First-principles data

1. BeO (wurtzite), Zn content 50% of cation sites, unstressed, disorder represented by a single Be24Zn24O48 quasirandom cell: r²SCAN+rVV10 theoretical density 4.873 g/cm3, effective polar phonon frequency normal to the c axis 507 cm⁻¹, ω_eff,∥ of the polar phonons (∥ c) 490 cm⁻¹
2. H-covered Si0.5Ge0.5(100)-(2×1) in which both atoms of every dimer carry one H each, reaction Ge-H* + PH3 → Ge-PH2* + H2, 10 Pa gas pressure, 1.22 nm² cell: transition-state theory on ωB97M-V//r²SCAN+rVV10 (remark: r2SCAN+rVV10 missed its lab check on sticking probabilities; one random arrangement of the alloy; with estimated vibrations) log10(k/s⁻¹) from the adsorbed state at 250 °C -13.2
3. amorphous SiO2 slab bearing 4.1 OH per square nanometer of surface, gain peak (mostly the O-H stretch of hydrogen-bonded OH bonded to Si) in the infrared difference spectrum (after less before, reacting groups only, field normal to the surface, 20 cm-1 line width) of the step O-H* + SiH3(NiPr2) → O-SiH3* + HNiPr2, supercell cross-section 1.5 nm²: r²SCAN+rVV10 (remark: such values missed their lab check in r2SCAN+rVV10; one small patch, and a learned potential made the glass; the product may have lower forms) ω_harm 3599 cm⁻¹
4. clean Ru(0001), surface Ru atom (bonded to 9 Ru, and to O and Ru of the adsorbate; 0.1 Å above the adsorbate-free surface's top heavy atom) beside the adsorbed product of the step RuO4 → RuO3* + O*, 0.99 nm⁻² coverage: RPBE ΔSCF on r²SCAN+rVV10 geometries (remark: its lab check passed, but had no case like this; the product may have lower forms) Ru 3d5/2 binding energy (referenced to the Fermi level, calibrated to one measured line) 280.14 eV, Ru 3d5/2 core-level shift with respect to the substrate line 0.15 eV
5. non-crystalline InGaZnO4 formed by cooling at 270 kelvin per picosecond, Ga atom (bonded to 4 O; to 5 O without the defect; 3.42 Å from the defect) at an O vacancy holding two H (charge +2; as one H on metal and a hydroxyl; the missing O was bonded to 1 In, 1 Ga and 2 Zn; nearest metals Ga at 1.8 Å, In at 2.1 Å, Zn at 2.4 Å, Zn at 2.5 Å and In at 3.5 Å): HSE06 on r²SCAN geometries (remark: such values missed their lab check; a learned potential made the glass; the sign means little, as η is near 1) C_Q(⁷¹Ga) -22.1 MHz
6. clean Ir(111), C atom (bonded to H, 2 C and Pt) of intact adsorbed Pt(MeCp)Me3, 0.98 nm⁻² coverage: RPBE ΔSCF on r²SCAN+rVV10 geometries (remark: its lab check passed, but had no case like this) C 1s binding energy (referenced to the Fermi level, calibrated to one measured line) 284.01 eV
7. amorphous TiO2 surface bearing 4.1 OH groups per nm², HfCl4 adsorbed on a full inhibitor layer of ethanol (bound by EtOH + OH* → C2H5O* + H2O; 4.1 per nm²), less one molecule per cell,, simulation cell cross-section 1.46 nm²: transition-state theory on rev-vdW-DF2//r²SCAN+rVV10 (remark: not checked against measurements; one patch of a glass that a learned potential made; with estimated vibrations) Arrhenius activation energy for molecular desorption (250 °C) 1.72 eV, log10 of the rate constant for non-dissociative desorption in s⁻¹ at 150 °C -2.7, log10 of the rate constant for non-dissociative desorption in s⁻¹ at 250 °C 1.2, log10 of the rate constant for non-dissociative desorption in s⁻¹ at 350 °C 3.9
8. a-InGaZnO (In:Ga:Zn = 4:2:3), O atom (neighbours Ga at 1.88 Å (which has 5 O), Zn at 1.93 Å (4 O), In at 2.11 Å (6 O)), pristine structure from quench run 3, 1 eV line broadening, absolute energy scale set by the measured peak of ZnO: r²SCAN with a full core hole (remark: such values missed their lab check; a learned potential made the glass) rising-edge energy at 0.25 Mb in the O K-edge absorption spectrum 531.47 eV, O K-edge absorption centroid position in the 528–548 eV window 538.76 eV, 1st peak energy in O K-XANES (of 3 peaks) 533.2 eV, O K-edge absorption peak energy (2nd of 3 peaks) 539.1 eV, E_peak (O K-edge absorption, peak 3 of 3) 542.9 eV
9. the gas-phase dissociative electron attachment e⁻ + SnOBr → SnBr⁻ + O: r²SCAN-D4//ωB97X-D3(BJ) (remark: not checked against measurements) 0 K thermochemical threshold energy 2.06 eV
10. 3C-Ag, substitutional Co dopant: r2SCAN local moment of the impurity atom 2.0 Bohr magnetons, change in total magnetic moment due to the defect 2.0 Bohr magnetons
11. wurtzite GaN (#186), Ga-site Os, M_tot = 1 μ_B at q = +2, M_tot = 0 μ_B at q = +1: HSE06 mass-weighted atomic displacement between the relaxed +2 and +1 charge states 1.36 amu^½ Å, maximum displacement of any atom between the q = +2 and q = +1 geometries 0.07 Å
12. gas-phase ion-pair dissociation e⁻ + CrF3 → CrF2⁺ + F⁻ + e⁻: PBE0-D3(BJ)//ωB97X-D3(BJ) (remark: not checked against measurements) 0 K thermochemical threshold energy 11.09 eV